DFT results

Task: estimate the B2GP-PLYP-D3(BJ)//ωB97X-D3(BJ) result for the gas-phase dissociation i-C3F7 → CF3CF + CF3 (parent molecule: heptafluoroisopropyl radical) (remark: not checked against measurements).
Answer: 0 K bond dissociation energy 3.75 eV

Q: What does HSE06 hybrid DFT give for the H interstitial adjacent to a Ti atom occupying a Hf lattice site in baddeleyite-type HfO₂ (charge 0, spin 1/2, about C1 symmetry, nucleus: O with 1 H at 1.80 Å, 2 Hf at 2.05 to 2.11 Å and 1 Ti at 2.09 Å, 2.09 Å from the atom with the most spin)?
A: The oxygen-17 hyperfine interaction tensor eigenvalue closest to zero is -0.34 MHz, the oxygen-17 hyperfine interaction tensor eigenvalue with the middle absolute value is 4.67 MHz, the ¹⁷O HFC principal value A_ii (greatest in magnitude) is 5.66 MHz and the core correction A_1c to the ¹⁷O Fermi-contact hyperfine coupling is 0.05 MHz.